Computed values

* HoSb₂O₄Cl [P4/mmm]: HSE06 net magnetic moment μ 0.5 μB/atom
* ZnCu₂Au₆ [Fmmm]: r2SCAN density of states within about 0.2 eV of the Fermi energy 0.292 states/eV per atom
* Zr2TiS2Se4 [P3m1], -1% biaxial strain in the (0001) plane: r²SCAN+D3(BJ) volume per atom 23 Å³ per atom
* V₂MgO₄ [Cmcm], ferromagnetic (010) sheets with alternating magnetization: BEEF-vdW (remark: doubtful: it includes the strain energy of another functional's geometry) energy relative to the ferromagnetically initialized configuration -45.53 meV per V atom
* Au₆NiPd [I4/mmm]: LDA density of states within about 0.2 eV of the Fermi energy 0.504 states/eV per atom
* Sn₂PbSrO₆ [P4₂/mcm]: PBEsol formation energy from the elements -1.9 eV atom⁻¹
* TlI-type tin(II) sulfide, uniaxial strain ∥ [010]: +1.6%, transverse dimensions constant: HSEsol computed energy gap 0.5 eV; vs experiment: unstrained SnS (orthorhombic, Pnma): band gap = 1.09 eV (300 K)
* MnHf₆AsP [P6̄], spin-paired calculation: LDA (remark: doubtful: it includes the strain energy of another functional's geometry) total energy relative to the ferromagnetically initialized calculation 0.05 meV per Mn atom
* MgHgS2 [Pmc21]: AM05 conduction-band effective mass 0.17 m0
* HgAlBSnO₆ [R3]: RPA@r²SCAN (remark: doubtful: it includes the strain energy of another functional's geometry) formation energy from the elements -1.9 eV atom⁻¹
* NiPdFeMn [Pmmm]: MS2 density of states within about 0.4 eV of the Fermi energy 0.653 states/eV per atom, maximum site-projected spin moment 3.579 μB
* Mn4GaPb3 [R3], on the lattice of Mn4GaGe3: r2SCAN ⟨dNN⟩ 2.471 angstrom, avg. NN distance at the Pb site (13 neighbors) 2.766 angstrom
* RhCr [Pmma]: r2SCAN density of states within about 0.2 eV of the Fermi energy 1.027 states/eV per atom, average vF 3.514 10⁵ m/s
* MnPbBaO₄ [I4mm]: mBJ (remark: doubtful) conduction-band effective mass 0.47 m0
* Ga₂F₃ [C2/m]: r2SCAN threshold energy for strong absorption (10 per micrometer) 3.429 eV, reflectivity at 589 nm 13.39 %, refractive index at 589 nm 2.154, k (589 nm) 0.000, refractive index at 193 nm 1.422, k (193 nm) 0.994
* IrSeBr [Pmmn], on the lattice of IrSBr: PBEsol computed energy gap 0.0 eV
* NiCo₂Si₂ [P3m1]: PBEsol net magnetic moment μ 0.3 μB/atom
* Sn₂Sc₆As [P6̄2m]: PBEsol bulk elastic modulus 82 GPa
* In₄As₃ [R3̄m], at p = 4 GPa: PET-OMat-S (machine-learned potential) volume per atom 23 Å³ per atom
* NbPdNi2Si4 [Pm]: MN15-L reflectivity at 589 nm 50.23 %, refractive index at 589 nm 3.450, k (589 nm) 2.816, refractive index at 193 nm 2.000, k (193 nm) 2.465
* W₂ZrSe₈ [P3̄m1]: LDA formation energy from the elements -0.2 eV atom⁻¹
* Ag₃Mo₅ [Cmm2]: r2SCAN formation energy from the elements 0.3 eV atom⁻¹
* CdMgSrSi₂ [P4₂/mmc]: PBEsol (remark: without LO-TO splitting) highest-frequency Γ mode without LO–TO splitting 391 1/cm
* HfAl₂MnO₆ [R3]: HSE06 (remark: not the ground state) G_Hill 99.46 GPa, modulus of elasticity (Hill average) 253.9 GPa, C11 388.2 GPa, C12 176.9 GPa, C13 92.84 GPa, C33 263.1 GPa
* Co₃NbTi₂ [Amm2]: optPBE-vdW density of states within about 0.2 eV of the Fermi energy 1.342 states/eV per atom, spin polarization near EF -27.15 %, maximum site-projected spin moment 1.059 μB
* KHgBr3 [Pm-3m]: vdW-DF3-opt2 volume per atom 34 Å³ per atom
* Ag₂SmLiP₂ [P3̄m1]: BEEF-vdW computed energy gap 0.0 eV
* Zn₆Te₅Se [I222]: LDA computed minimum vertical band gap 0.319 eV
* Bi₃Ga₃Au₄ [P3m1]: HSE06 volume per atom 24 Å³ per atom
* L12 Ni₃Pt [Pm3̄m], uniaxial strain ∥ [110]: +3%: PBEsol volume per atom 12 Å³ per atom
* In6GaP2Sb5 [R3m], at 1.5 GPa: r2SCAN volumetric strain -2.885 %
* Al₄P₃Bi [I4̄2m]: PET-OMAD-S (machine-learned potential) C44 45.98 GPa, isotropic Poisson ratio (VRH) 0.283, longitudinal wave speed cL in a polycrystal 5.568 km/s, S-wave velocity of the polycrystalline material 3.062 km/s, Debye temperature from elastic constants 358.8 K